{"formula": "Ba2Mg(BO3)2", "sg": "R-3m, no. 166", "xc": "r2SCAN+rVV10", "shear modulus G [GPa]": 31, "Young's modulus [GPa]": 85}
{"formula": "BaMg2Cu", "sg": "Cmcm, no. 63", "xc": "r2SCAN meta-GGA", "shear modulus G [GPa]": 16, "Young's modulus [GPa]": 40}
{"formula": "HfZrN", "sg": "P3m1, no. 156", "xc": "r2SCAN meta-GGA", "shear modulus G [GPa]": 83, "Young's modulus [GPa]": 213}
{"formula": "Th4CN3", "sg": "I4/mmm", "xc": "r2SCAN meta-GGA", "shear modulus G [GPa]": 91, "Young's modulus [GPa]": 233}
{"formula": "CaSn4Te5", "sg": "R-3m, no. 166", "xc": "r2SCAN+rVV10", "shear modulus G [GPa]": 29, "Young's modulus [GPa]": 72}
{"formula": "α-Zr", "xc": "r2SCAN meta-GGA", "shear modulus G [GPa]": 41, "Young's modulus [GPa]": 108, "experiment": "shear modulus = 36 GPa (α (hcp)), Young's modulus = 99 GPa (polycrystal, 325 K, quasistatic, commercial heat-exchanger material)"}
{"formula": "HfAsTe", "sg": "Immm, no. 71", "xc": "r2SCAN meta-GGA", "shear modulus G [GPa]": 64, "Young's modulus [GPa]": 154}
{"formula": "La5IrS4", "sg": "I4/mmm, no. 139", "xc": "r2SCAN meta-GGA", "shear modulus G [GPa]": 39, "Young's modulus [GPa]": 102}